Pd4AuZn3 [P4/mmm, no. 123] | r²SCAN | spectral reflectance R(λ) at 450 nm: 55 % | spectral reflectance R(λ) at 550 nm: 56 % | spectral reflectance R(λ) at 633 nm: 60 % | spectral reflectance R(λ) at 650 nm: 61 %
Ti2NiP2 [P63/mmc] | r²SCAN | spectral reflectance R(λ) at 450 nm: 50 % | spectral reflectance R(λ) at 550 nm: 46 % | spectral reflectance R(λ) at 633 nm: 49 % | spectral reflectance R(λ) at 650 nm: 51 %
SrMgAu2Ge2 [P-3m1, no. 164] | r²SCAN | spectral reflectance R(λ) at 450 nm: 39 % | spectral reflectance R(λ) at 550 nm: 41 % | spectral reflectance R(λ) at 633 nm: 51 % | spectral reflectance R(λ) at 650 nm: 53 %
La2Ir5Ge3 [Ibam] | r²SCAN | spectral reflectance R(λ) at 450 nm: 45 % | spectral reflectance R(λ) at 550 nm: 49 % | spectral reflectance R(λ) at 633 nm: 55 % | spectral reflectance R(λ) at 650 nm: 55 %
Sc3Mg2Ag4 [P-3m1, no. 164] | r²SCAN | spectral reflectance R(λ) at 450 nm: 49 % | spectral reflectance R(λ) at 550 nm: 49 % | spectral reflectance R(λ) at 633 nm: 57 % | spectral reflectance R(λ) at 650 nm: 58 %
Y2Rh3CuGa4 [P-4m2, no. 115] | r²SCAN | spectral reflectance R(λ) at 450 nm: 53 % | spectral reflectance R(λ) at 550 nm: 49 % | spectral reflectance R(λ) at 633 nm: 60 % | spectral reflectance R(λ) at 650 nm: 62 %
Pr3Tl [Pm-3m, no. 221] | r²SCAN | spectral reflectance R(λ) at 450 nm: 51 % | spectral reflectance R(λ) at 550 nm: 64 % | spectral reflectance R(λ) at 633 nm: 66 % | spectral reflectance R(λ) at 650 nm: 65 %
LaZn2Ga [Amm2, no. 38] | r²SCAN | spectral reflectance R(λ) at 450 nm: 62 % | spectral reflectance R(λ) at 550 nm: 64 % | spectral reflectance R(λ) at 633 nm: 62 % | spectral reflectance R(λ) at 650 nm: 61 %
Ca2Ir3ZnGa4 [P-4m2, no. 115] | r²SCAN | spectral reflectance R(λ) at 450 nm: 54 % | spectral reflectance R(λ) at 550 nm: 59 % | spectral reflectance R(λ) at 633 nm: 65 % | spectral reflectance R(λ) at 650 nm: 67 %
YZr2Al2 [P4/mbm, no. 127] | r²SCAN | spectral reflectance R(λ) at 450 nm: 42 % | spectral reflectance R(λ) at 550 nm: 44 % | spectral reflectance R(λ) at 633 nm: 45 % | spectral reflectance R(λ) at 650 nm: 46 %
Sr2MgPt3Sn4 [P-4m2, no. 115] | r²SCAN | spectral reflectance R(λ) at 450 nm: 33 % | spectral reflectance R(λ) at 550 nm: 52 % | spectral reflectance R(λ) at 633 nm: 58 % | spectral reflectance R(λ) at 650 nm: 59 %
Sr2Pd3PtAs4 [P-4m2, no. 115] | r²SCAN | spectral reflectance R(λ) at 450 nm: 30 % | spectral reflectance R(λ) at 550 nm: 53 % | spectral reflectance R(λ) at 633 nm: 59 % | spectral reflectance R(λ) at 650 nm: 61 %
ScCr2B2 [I4/mmm, no. 139] | r²SCAN | spectral reflectance R(λ) at 450 nm: 59 % | spectral reflectance R(λ) at 550 nm: 59 % | spectral reflectance R(λ) at 633 nm: 56 % | spectral reflectance R(λ) at 650 nm: 56 %
MgNiIr2 [C2/m] | r²SCAN | spectral reflectance R(λ) at 450 nm: 57 % | spectral reflectance R(λ) at 550 nm: 61 % | spectral reflectance R(λ) at 633 nm: 64 % | spectral reflectance R(λ) at 650 nm: 65 %
BaPd3Si2 [C2/m, no. 12] | r²SCAN | spectral reflectance R(λ) at 450 nm: 43 % | spectral reflectance R(λ) at 550 nm: 53 % | spectral reflectance R(λ) at 633 nm: 60 % | spectral reflectance R(λ) at 650 nm: 62 %
ordered GeSe0.8S0.2 [C2/m, no. 12] | r²SCAN | spectral reflectance R(λ) at 450 nm: 71 % | spectral reflectance R(λ) at 550 nm: 73 % | spectral reflectance R(λ) at 633 nm: 66 % | spectral reflectance R(λ) at 650 nm: 65 %